First-principles data

KCoO₂ (space group P4/nmm), biaxial ε∥ = -2%, (001) plane by PBEsol+DMFT (remark: not the ground state) => largest paramagnetic-state d-shell local moment at long times 3.636 Bohr magnetons, maximum instantaneous local moment of a d shell 3.676 Bohr magnetons
NaSr₂AcSe₄ (space group P2/m) by MACE-MPA-0 (machine-learned potential) => bulk modulus B 40 GPa
TaMo₅Pt₂ (space group P-4m2) by DFT-PBEsol (remark: without LO-TO splitting) => ω_max(Γ) 295 cm⁻¹
LaPdSi (space group P-6m2), -2.4% uniaxial strain parallel to [1-100] by DFT-r2SCAN => cell parameter a 4.177 Å, c 4.375 Å, D_calc 6.744 g/cm3, mean nearest-neighbor separation 2.681 Å, shortest La–neighbor distance in the first coordination shell 3.216 Å, largest La–ligand distance in the first coordination shell 3.301 Å
CuCd₂GaS₄ (space group I-4) by DFT-HSE06 => atomic volume 22.0 Å3/atom
AgAl₄ (space group R-3m), +2% uniaxial strain parallel to [11-20] by DFT-PBEsol => frequency of the lowest Γ-point optical mode (negative values denote imaginary frequencies) 75.25 cm⁻¹
Bi₂Sb₂S₃Se₃ (space group R3m) by HSE06+D3(BJ) => effective mass of electrons 0.21 m_e
fergusonite lutetium tantalate (space group C2/c), -0.5% uniaxial strain parallel to [001] by optPBE-vdW => E(ε) − E(0) 0.292 meV/atom, uniaxial stress (tension positive) -1.331 GPa
B3N2As (space group P3m1), at 8 GPa by HISS => computed bandgap 0.00 eV
FrScSe₂ (space group R-3m) by DFT-HSE06 => computed minimum direct band gap 2.593 eV, reciprocal of the direction-averaged inverse hole effective mass 0.431 m_e
Y₂ScInN₄ (space group Cmmm) by PBE0 => computed bandgap 2.60 eV
Na₂In₃Cl₅ (space group C2/m) by DFT-r2SCAN => formation energy from the elements -1.38 eV atom⁻¹
PbCO2Cl (space group C2/m) by r²SCAN+rVV10 => atomic volume 16.1 Å3/atom
Lu₃C₂ (space group P-3m1) by DFT-PBEsol => bulk modulus B 62 GPa
tin triphosphide (space group Pmm2), using the SnAs₃ cell parameters by MACE-MPA-0 (machine-learned potential) (remark: doubtful: it relaxed to a cell whose proportions differ from the given one's by over 8%) => frequency of the lowest Γ-point optical mode (negative values denote imaginary frequencies) -348.2 cm⁻¹
ordered AlAs₀.₇₅Sb₀.₂₅ (space group Amm2) by PET-MAD-S 1.6 (machine-learned potential) => bulk modulus B 62 GPa
BiFeO3 (space group R-3c) by BEEF-vdW => net spin moment 0.78 μ_B/atom [experiment: BiFeO3 (perovskite): saturation moment per atom = 0.01 μB (in a saturating field, 5 K, weak ferromagnetism of canted antiferromagnet, epitaxial film, SQUID magnetometry)]
TiNiP (space group P6₃/mmc) by DFT-r2SCAN => ρ0 × λ (∥ c) 9.722 10⁻¹⁶ Ω m²
MnAu₂Ga (space group Fm-3m) by DFT-PBEsol => largest local magnetic moment (spin contribution) 3.853 Bohr magnetons
ordered Ge₀.₅Sn₀.₅S (space group C2/m) by DFT-PBEsol (remark: without LO-TO splitting) => ω_max(Γ) 242 cm⁻¹
RbLi₂BiBr₃Cl₃ (space group P1) by r²SCAN+D4 (remark: doubtful: it includes the strain energy of another functional's geometry) => formation energy from the elements -1.70 eV atom⁻¹
KVOBr₃Cl (space group P1), biaxial ε∥ = +1.5%, (001) plane by DFT-PBEsol => frequency of the lowest Γ-point optical mode (negative values denote imaginary frequencies) 50.81 cm⁻¹
Na₂AcYSe₄ (space group P2/m) by SevenNet-0 (machine-learned potential) => atomic volume 28.7 Å3/atom
HfNi₂Ge (space group P6₃/mmc) by MACE-MPA-0 (machine-learned potential) => bulk modulus B 173 GPa
LiRuF₆ (space group P312), biaxial ε∥ = +3%, (11-20) plane by BLYP => net spin moment 0.38 μ_B/atom
Ni₅GeSi (space group P4/mmm) by BLYP => atomic volume 12.5 Å3/atom
cristobalite-type germanium dioxide (space group P4₁2₁2), biaxial ε∥ = +2%, (110) plane by DFT-PBEsol (remark: without LO-TO splitting) => ω_max(Γ) 914 cm⁻¹ [experiment: unstrained GeO2 (rutile, P42/mnm): highest zone-centre phonon = 870 cm⁻¹ (B2g Raman)]
Nb₃Mo₃Al₂C₄ (space group P3m1) by PET-MAD-S 1.6 (machine-learned potential) => atomic volume 13.0 Å3/atom
AgCu₂Ga (space group P4/mmm), using the RhCu₂Ga cell parameters by DFT-HSE06 => DOS within ~0.2 eV of EF 0.214 states/eV per atom, average Fermi velocity 13.68 10⁵ m/s
Cd₄SeO₃ (space group P-43m) by vdW-DF-cx => Hill-averaged shear modulus GH 9.89 GPa, isotropic Young's modulus in the Voigt–Reuss–Hill (VRH) scheme 28.71 GPa, max. Γ phonon freq. (computed cell) 429.7 cm⁻¹, energy relative to the composition-weighted average of CdSe and CdO in their F-43m forms 62.26 meV/atom, Poisson's ratio (Voigt–Reuss–Hill average) 0.451, longitudinal sound speed in the polycrystalline material 4.156 km/s
anti-CdI2-type dititanium oxide (space group P-3m1) by DFT-PBEsol => in-plane ρλ product 21.76 10⁻¹⁶ Ω m², ρ0 × λ (∥ c) 10.29 10⁻¹⁶ Ω m²
B₂NP (space group Pmn2₁), under 12 GPa by EV93 => computed bandgap 0.32 eV